According to r2SCAN, ordered Sr$_{0.25}$Ca$_{0.75}$Pt$_2$ [R3m, rhombohedral] has a colour CIELAB (L*) of 81, a colour CIELAB (a*) of -1, a colour CIELAB (b*) of 7 and a colour CIELAB (C*) of 7.

At the r2SCAN+rVV10 level, C$_8$H$_7$NO$_4$S [P-1, triclinic] shows an electrons per atom (filled shells, C 2p) of 2.7, a band centre from the valence band top (filled shells, C 2p) of -5.45 eV, an electrons per atom (filled shells, H 1s) of 0.6, a band centre from the valence band top (filled shells, H 1s) of -6.49 eV, an electrons per atom (filled shells, O 2p) of 4.5 and a band centre from the valence band top (filled shells, O 2p) of -4.48 eV.

At the r2SCAN level, K6PaO6 [R-3] shows a volume of 19.4 Å³/atom.

According to r2SCAN, Ca$_2$Ag$_3$GaSn$_4$ intermetallic [P-4m2, tetragonal] has an absorption of a small sphere in water (400 to 700 nm) of 14 μm²/μm³ and an absorption of a small sphere in water (700 to 1350 nm) of 5.5 μm²/μm³.